Ca2TiTaO6 (space group P4/mmm) | PBEsol | formation energy -3.08 eV per atom
VNbO4 (space group Cmmm) | revPBE (remark: doubtful: it includes the strain energy of another functional's geometry) | formation energy -2.29 eV per atom
Cd7SeTe6 (space group R-3m) | PBE | formation energy -0.30 eV per atom
NiIn4AuSn4 (space group C2) | PET-OMat-S (machine-learned potential) | formation energy -0.11 eV per atom
CdZnS2 (space group Pm) | SevenNet-0 (machine-learned potential) | formation energy -0.70 eV per atom
Ge2BiInS5 (space group P3m1) | r2SCAN+rVV10+SOC | formation energy -0.41 eV per atom
ordered Zr0.5Hf0.5O2 (space group R-3m) | r2SCAN (remark: doubtful: it includes the strain energy of another functional's geometry) | formation energy -3.80 eV per atom
WPtSi (space group Cmcm) | LDA | formation energy -0.02 eV per atom
IrNi3Si4 (space group Pm) | PBE | formation energy -0.55 eV per atom
IrCo2Al (space group P4/mmm) | r2SCAN (remark: doubtful: it includes the strain energy of another functional's geometry) | formation energy -0.21 eV per atom
Pb2AsTaO6 (space group Pmm2) | PBE | formation energy -1.70 eV per atom
cubic calcium titanium trioxide | WC (remark: doubtful: it includes the strain energy of another functional's geometry) | formation energy -3.20 eV per atom [lab value: CaTiO3 (Pnma): formation enthalpy = -1660.6 kJ/mol (298 K)]
Ta5TiC3N3 (space group Imm2) | PBEsol | formation energy -0.79 eV per atom
MnRhNiGe (space group F-43m) | PET-OMat-S (machine-learned potential) | formation energy -0.29 eV per atom
ordered CoGe0.5Si0.5 (space group P2_1) | PBEsol | formation energy -0.49 eV per atom
NaScBi2As2 (space group Pmm2) | PBE | formation energy -0.39 eV per atom